monoclinic HfO2 (P21/c), N on O's site next to Sc on Hf's site, charge +1, spin 1/2, on the O site with 3 Hf at a mean 2.08 Å, about C1 symmetry, nucleus: O with 1 N at 1.39 Å, 2 Hf at 2.25 to 2.26 Å and 1 Sc at 2.26 Å, 1.39 Å from the atom with the most spin by HSE06 => ¹⁷O Fermi contact term -12.1 MHz, anisotropic part b of the ¹⁷O hyperfine interaction (A∥ = a_iso + 2b) -20.9 MHz, e²qQ/h for ¹⁷O -11.8 MHz, asymmetry parameter η 0.55, local spin population from Voronoi analysis 0.112 electrons, s-orbital spin population in the atom's PAW sphere 0.002 electrons
sapphire (aluminum(III) oxide), Zr_Al–Si_Al center, charge +1, spin 1/2, about C1 symmetry, nucleus: O with 3 Al at 1.84 to 1.93 Å and 1 Zr at 2.09 Å, 2.09 Å from the atom with the most spin by r²SCAN on HSE06 geometries (remark: this charge is never the stable one; in a test radical the isotropic part was over 25% off the all-electron value) => ¹⁷O Fermi contact term -6.60 MHz, anisotropic part b of the ¹⁷O hyperfine interaction (A∥ = a_iso + 2b) -4.74 MHz